Simulation summary

Crystal & Space group & Method & Result \\
\hline
Ti6IrPd5 & Immm & r²SCAN & Ti-3d N(E$_{F}$) per eV per Ti atom 1.06; Ir-5d N(E$_{F}$) per eV per Ir atom 0.22; Pd-4d N(E$_{F}$) per eV per Pd atom 0.22 \\
Sr$_{3}$Pd$_{7}$Ga$_{2}$ & R-3m & r²SCAN & Sr-4d N(E$_{F}$) per eV per Sr atom 0.28; Pd-4d N(E$_{F}$) per eV per Pd atom 0.16; Ga-4s N(E$_{F}$) per eV per Ga atom 0.050; Ga-4p N(E$_{F}$) per eV per Ga atom 0.47 \\
Cu$_{11}$As$_{3}$ & Amm2 & r²SCAN & Cu-3d N(E$_{F}$) per eV per Cu atom 0.070; As-4s N(E$_{F}$) per eV per As atom 0.035; As-4p N(E$_{F}$) per eV per As atom 0.29 \\
La$_{3}$Rh$_{2}$Si$_{4}$ & C2/m & r²SCAN & La-5d N(E$_{F}$) per eV per La atom 0.73; La-4f N(E$_{F}$) per eV per La atom 0.074; Rh-4d N(E$_{F}$) per eV per Rh atom 0.51; Si-3p N(E$_{F}$) per eV per Si atom 0.41 \\
Sc$_{2}$InS & R-3m & r²SCAN & Sc-3d N(E$_{F}$) per eV per Sc atom 0.76; In-5s N(E$_{F}$) per eV per In atom 0.020; In-5p N(E$_{F}$) per eV per In atom 0.27; S-3p N(E$_{F}$) per eV per S atom 0.032 \\
Sc$_{2}$TiIr$_{5}$B$_{2}$ & P4/mbm & r²SCAN & Sc-3d N(E$_{F}$) per eV per Sc atom 0.10; Ti-3d N(E$_{F}$) per eV per Ti atom 0.29; Ir-5d N(E$_{F}$) per eV per Ir atom 0.28; B-2p N(E$_{F}$) per eV per B atom 0.074 \\
Hf2Pd9Ag & P4/mmm & r²SCAN & Hf-5d N(E$_{F}$) per eV per Hf atom 0.24; Pd-4d N(E$_{F}$) per eV per Pd atom 0.35; Ag-4d N(E$_{F}$) per eV per Ag atom 0.10 \\
Ca$_{3}$Pa$_{2}$PuP$_{6}$ & C2/m & r²SCAN & Ca-3d N(E$_{F}$) per eV per Ca atom 0.27; Pa-6d N(E$_{F}$) per eV per Pa atom 0.41; Pa-5f N(E$_{F}$) per eV per Pa atom 1.57; Pu-6d N(E$_{F}$) per eV per Pu atom 0.56; Pu-5f N(E$_{F}$) per eV per Pu atom 0.91; P-3p N(E$_{F}$) per eV per P atom 0.039 \\
Ta$_{3}$W$_{2}$Mo & Cmmm & r²SCAN & Ta-5d N(E$_{F}$) per eV per Ta atom 0.48; W-5d N(E$_{F}$) per eV per W atom 0.75; Mo-4d N(E$_{F}$) per eV per Mo atom 0.73 \\
Rh$_{4}$SiAs$_{3}$ & Pm & r²SCAN & Rh-4d N(E$_{F}$) per eV per Rh atom 0.45; Si-3p N(E$_{F}$) per eV per Si atom 0.12; As-4s N(E$_{F}$) per eV per As atom 0.058; As-4p N(E$_{F}$) per eV per As atom 0.22 \\
ScGa$_{2}$ & Imma & r²SCAN & Sc-3d N(E$_{F}$) per eV per Sc atom 1.00; Ga-4s N(E$_{F}$) per eV per Ga atom 0.027; Ga-4p N(E$_{F}$) per eV per Ga atom 0.21 \\
Nb$_{6}$CoRu & Pm-3 & r²SCAN & Nb-4d N(E$_{F}$) per eV per Nb atom 0.61; Co-3d N(E$_{F}$) per eV per Co atom 0.77; Ru-4d N(E$_{F}$) per eV per Ru atom 0.36 \\